First-principles data

| crystal | space group | functional | states at the Fermi level [per eV per atom] |
|---|---|---|---|
| ScPd6Cu5 | Cmmm, orthorhombic | r2SCAN meta-GGA | 0.24 |
| YPt3Al9 | R32 | r2SCAN meta-GGA | 0.14 |
| YPdPt2Ge2 | P-3m1, trigonal | r2SCAN meta-GGA | 0.37 |
| Ir3PdGa4 | P4/mmm, tetragonal | r2SCAN meta-GGA | 0.39 |